rhombohedral Li2SnGeF6 (R3m) was studied in DFT (r2SCAN), where its density ρ equals 3.92 g/cm3 and its cohesive energy of the solid equals 4.20 eV atom⁻¹.
trirutile LiZnCrF6 (P42nm) was studied in r²SCAN+U, where its density ρ equals 4.06 g/cm3 and its decomposition energy (negative if stable) equals -16 meV atom⁻¹.
Within DFT (r2SCAN), cubic LiAsF6 (Fm-3m) is found to have a density ρ of 3.06 g/cm3 and a decomposition energy (negative if stable) of 15 meV atom⁻¹.
Within r²SCAN+rVV10, hexagonal Sc4AgC2I (P-6m2) is found to have a density ρ of 5.12 g/cm3, a decomposition energy (negative if stable) of 50 meV atom⁻¹, a cohesive energy of the solid of 5.29 eV atom⁻¹ and a N(E_F) of 0.48 per eV per atom.
Within r²SCAN+rVV10, rhombohedral Li2TeI6 (R-3) is found to have a density ρ of 4.79 g/cm3, a decomposition energy (negative if stable) of -25 meV atom⁻¹ and a cohesive energy of the solid of 2.31 eV atom⁻¹.
BiNbO4 (P-1) was studied in DFT (r2SCAN), where its density ρ equals 7.36 g/cm3, its decomposition energy (negative if stable) equals 8 meV atom⁻¹ and its cohesive energy of the solid equals 5.64 eV atom⁻¹. When BiNbO4 (phase not stated) is measured, the density is 7.297 g/cm³ (from XRD lattice parameters).
Within DFT (PBEsol), Th2Ru (I4/mcm) is found to have a density ρ of 12.82 g/cm3 and a N(E_F) of 0.97 per eV per atom.
trigonal NaZrMnH6 (P3m1) was studied in DFT (r2SCAN), where its density ρ equals 3.49 g/cm3, its decomposition energy (negative if stable) equals 153 meV atom⁻¹ and its cohesive energy of the solid equals 2.91 eV atom⁻¹.